DFT results

When the reaction 1/2 F2(g) → F(surface) on initially bare Si0.5Ge0.5(100), with buckled dimers (p(2×2)), after adsorbing 13.1 F per nm² (1.23 nm² cell) is calculated with RPBE//r²SCAN+rVV10 (remark: r2SCAN+rVV10 missed its lab check on metals; a rebuilt layer, which a real surface needn't reach; one random arrangement of the alloy), the mean energy change of the reaction on going from zero to this coverage is -3.92 eV and the mean energy change of the reaction on going from 9.8 nm⁻² to this coverage is -3.52 eV.